First-principles data

bare W(110), surface W atom (bonded to 10 W, and to C of the adsorbate; 0.1 Å above the adsorbate-free surface's top heavy atom; one of 3 alike) beside the adsorbed product of the step Co(C5H5)(CO)* → Co(C5H5)* + CO* (earlier: CoCp(CO)2 dissociates at its bond to CO), coverage 0.88 per nm²
functional: r2SCAN+rVV10
remark: the product may have lower forms
shortest W–W bond length: 2.73 Å
upper end of the W–W bond-length range: 3.18 Å
distance from surface W to the bonded C atom of the adsorbate: 1.98 Å